Within r2SCAN with hybrid band edges, a-Ca₀.₅La₀.₅O₀.₇₆N₀.₃₃ on a 4H-SiC substrate (remark: a learned potential made the glass; this method failed a lab check: barrier for electrons) is found to have an electron barrier of -1.02 eV.
BaPd (010)/K₂S (111) was studied in r2SCAN+rVV10 with HSE06 band edges (remark: this method failed a lab check: a barrier's change between two metals on one substrate), where its electron barrier equals 0.126 eV and its hole barrier equals 3.23 eV.
a GdSi/Si (001) stack was studied in r2SCAN with HSE06 band edges (remark: this method failed a lab check: a barrier's change on adding atoms; 4f levels left out), where its electron barrier equals 0.333 eV and its hole barrier equals 0.786 eV.
Within r2SCAN+rVV10 with HSE06 band edges, Au (111)/Ag₂O₃ (010), fit 2 (remark: this method failed a lab check: a barrier's change between two metals on one substrate) is found to have an electron barrier of 0.592 eV and a hole barrier of 1.11 eV.
TiN (100)/Na₂S (110), fit 2 was studied in r2SCAN+rVV10 with HSE06 band edges (remark: this method failed a lab check: a barrier's change between two metals on one substrate), where its electron barrier equals 0.567 eV and its hole barrier equals 3.02 eV.
Within r2SCAN+rVV10 with HSE06 band edges, TaB₂ (0001)/CaSO₄ (001) (remark: this method failed a lab check: a barrier's change between two metals on one substrate) is found to have an electron barrier of 3.48 eV and a hole barrier of 4.74 eV.
Within r2SCAN+rVV10 with HSE06 band edges, MoB₂ (101̄4)/BaTe₃ (100) (remark: this method failed a lab check: a barrier's change between two metals on one substrate) is found to have an electron barrier of 0.970 eV and a hole barrier of 0.413 eV.
ZrH₂ (101)/As₂Se₃ (010), fit 2 was studied in r2SCAN+rVV10 with HSE06 band edges (remark: this method failed a lab check: a barrier's change between two metals on one substrate), where its electron barrier equals 0.844 eV and its hole barrier equals 1.12 eV.
Within r2SCAN+rVV10 with HSE06 band edges, the SnSe monolayer/Pd (110) interface (remark: the sheet didn't stay whole; this method failed a lab check: a barrier's change between two contacts, against spectra) is found to have an electron barrier of 0.828 eV and a hole barrier of 0.717 eV.
NiAl (110) on a Ti-ended CaTiO₃ (010) (orthorhombic perovskite type) substrate was studied in r2SCAN+rVV10 with HSE06 band edges, where its electron barrier equals 0.436 eV.
In experiments on TiN on ZrO2, the Schottky barrier for electrons is 2 eV (film, in ZrO2/SrO/ZrO2 capacitor stack, approximate, internal photoemission). Within r2SCAN+rVV10 with HSE06 band edges, TiN (100)/cubic ZrO₂ (110), fit 2 (remark: this method failed a lab check: a barrier's change between two metals on one substrate) is found to have an electron barrier of 0.812 eV and a hole barrier of 4.18 eV.
Ir (111) on a Zr-ended SrZrO₃ (101) (orthorhombic perovskite type) substrate was studied in r2SCAN+rVV10 with HSE06 band edges, where its electron barrier equals 2.48 eV.
Within r2SCAN+rVV10 with HSE06 band edges, PtSi (011)/tetragonal GeO₂ (100) (remark: this method failed a lab check: a barrier's change between two metals on one substrate) is found to have an electron barrier of 0.313 eV and a hole barrier of 3.44 eV.
FePt (101)/Nb₂O₅ (100) was studied in r2SCAN+rVV10 with HSE06 band edges (remark: this method failed a lab check: a barrier's change between two metals on one substrate), where its electron barrier equals 0.478 eV and its hole barrier equals 3.63 eV.
Within r2SCAN+rVV10 with HSE06 band edges, V₂GaC (0001)/La₂Si₂O₇ (001) (remark: this method failed a lab check: a barrier's change between two metals on one substrate) is found to have an electron barrier of 2.65 eV and a hole barrier of 4.30 eV.
Within r2SCAN+rVV10 with HSE06 band edges, Pnma NiGe(001) on R-3m NaInS2(10-14) (remark: this method failed a lab check: a barrier's change between two metals on one substrate) is found to have an electron barrier of 0.500 eV and a hole barrier of 2.30 eV.
Within r2SCAN+rVV10 with HSE06 band edges, Pm-3m AuZn(110) on Pa-3 ZnSe2(110), fit 2 (remark: this method failed a lab check: a barrier's change between two metals on one substrate) is found to have an electron barrier of 1.23 eV and a hole barrier of 0.428 eV.
Within r2SCAN+rVV10 with HSE06 band edges, Cu (100)/ZnO₂H₂ (101) (remark: this method failed a lab check: a barrier's change between two metals on one substrate) is found to have an electron barrier of 1.50 eV and a hole barrier of 3.42 eV.
monolayer MoSSe (S side down) on Ti(0001) was studied in r2SCAN+rVV10 with HSE06 band edges (remark: the sheet didn't stay whole; this method failed a lab check: a barrier's change between two contacts, against spectra), where its electron barrier equals 0.757 eV and its hole barrier equals 1.19 eV.
In (001)/AlP (110) was studied in r2SCAN+rVV10 with HSE06 band edges (remark: this method failed a lab check: a barrier's change between two metals on one substrate), where its electron barrier equals 0.819 eV and its hole barrier equals 1.45 eV.
Experiment gives Gd on GaAs a Schottky barrier for electrons of 0.75 eV (film, 1e+16 carriers per cm³, MOCVD-grown GaAs, metal deposited in UHV, I-V). a Gd/GaAs (110) stack was studied in r2SCAN with HSE06 band edges (remark: this method failed a lab check: a barrier's change between two contacts on one III–V crystal; this method failed a lab check: a barrier's change between two nitrides or other such compounds on Si or Ge; 4f levels left out), where its electron barrier equals 0.482 eV and its hole barrier equals 0.744 eV.
Within r2SCAN+rVV10 with HSE06 band edges, CoPt (101)/BeO (101̄0) (remark: this method failed a lab check: a barrier's change between two metals on one substrate) is found to have an electron barrier of 5.33 eV and a hole barrier of 4.27 eV.
hexagonal C (0001)/Ba₃Nb₂O₈ (0001) was studied in r2SCAN+rVV10 with HSE06 band edges (remark: this method failed a lab check: a barrier's change between two metals on one substrate), where its electron barrier equals 4.70 eV and its hole barrier equals 1.49 eV.
AuSn (101̄0)/BaTiSi₃O₉ (0001) was studied in r2SCAN+rVV10 with HSE06 band edges (remark: this method failed a lab check: a barrier's change between two metals on one substrate), where its electron barrier equals 1.92 eV and its hole barrier equals 3.15 eV.